Simulation summary

MgNbPt [F-43m] by r2SCAN -> energy of formation -0.34 eV/atom
KNiIO6 [P312] by r2SCAN+U -> energy of formation -0.87 eV/atom
MgPb2H [P4/nmm] by PBEsol -> phonon-limited resistivity at 300 K along the best direction 23.56 μΩ cm, ratio of the highest to the lowest resistivity by direction 1.84, phonon-limited resistivity at 77 K by Ziman's formula 6.37 μΩ cm, rise of the phonon-limited resistivity with temperature at 300 K 0.35 % per K, Drude lifetime of the electrons at 300 K 3.7 fs, plasma energy in PBEsol 6.91 eV
NbSe2Br2 [C2/m] by derived from a calculation of effective masses (r2SCAN on HSE06+D3's structure, without spin-orbit coupling) -> mean hole mass within the layers in r2SCAN 2.58 mₑ